Computed values

Q: What does r²SCAN+rVV10 give for C2H8B2F6LiNO (Cmcm)?
A: The K_0 is 19 GPa.

Task: estimate the r²SCAN+rVV10 result for Ge2SiSe4 (P21/c).
Answer: K_0 19 GPa

Q: What does r2SCAN meta-GGA give for SnRhPd2 (P4/mmm)?
A: The K_0 is 184 GPa.

Q: What does r²SCAN+U+rVV10 give for C4H4Mn3O10P2 (P-1)?
A: The K_0 is 50 GPa.

Q: What does r2SCAN meta-GGA give for Zn4La3Sr (P4/mmm)?
A: The K_0 is 44 GPa.

Task: estimate the r2SCAN meta-GGA result for PdTl2Rb2O6 (C2/m).
Answer: K_0 73 GPa

Task: estimate the r2SCAN meta-GGA result for Co4NiAgS8 (F-43m).
Answer: K_0 107 GPa

Task: estimate the r2SCAN meta-GGA result for AuCu5 (Cmmm).
Answer: K_0 161 GPa

Q: What does r2SCAN meta-GGA give for TaTiLaO6 (C2)?
A: The K_0 is 127 GPa.

Q: What does r²SCAN+rVV10 give for IrPt2Te6 (P-31m)?
A: The K_0 is 61 GPa.

Q: What does r2SCAN meta-GGA give for ReNa3O5 (P3121)?
A: The K_0 is 50 GPa.

Q: What does r2SCAN meta-GGA give for Al8Zn (I4/mmm)?
A: The K_0 is 93 GPa.

Task: estimate the r2SCAN meta-GGA result for Cr3GaMg2S8 (R-3m).
Answer: K_0 86 GPa

Q: What does r2SCAN meta-GGA give for SnIn2ZnSr (I4mm)?
A: The K_0 is 46 GPa.

Q: What does r²SCAN+rVV10 give for MgCu2GeTe4 (I-42m)?
A: The K_0 is 53 GPa.

Task: estimate the r2SCAN meta-GGA result for D024 Pd3Zr (P63/mmc).
Answer: K_0 187 GPa

Q: What does r²SCAN+rVV10 give for PaTlK2Se4 (P2/m)?
A: The K_0 is 30 GPa.

Q: What does r2SCAN meta-GGA give for PtIr2 (I4/mmm)?
A: The K_0 is 332 GPa.

Task: estimate the r2SCAN meta-GGA result for HfSi2O6 (C2/c).
Answer: K_0 106 GPa

Q: What does r2SCAN meta-GGA give for MnAsS (Pmn21)?
A: The K_0 is 64 GPa.

Task: estimate the r2SCAN meta-GGA result for Sn3GaBa3 (C2/m).
Answer: K_0 30 GPa

Task: estimate the r²SCAN+rVV10 result for Ga2CaTe4 (I422).
Answer: K_0 32 GPa

Q: What does r²SCAN+rVV10 give for Ga3Cl7 (trigallium heptachloride) (Pna21)?
A: The K_0 is 12 GPa.

Task: estimate the r2SCAN meta-GGA result for Zn3Ni2Ti (Fd-3m).
Answer: K_0 128 GPa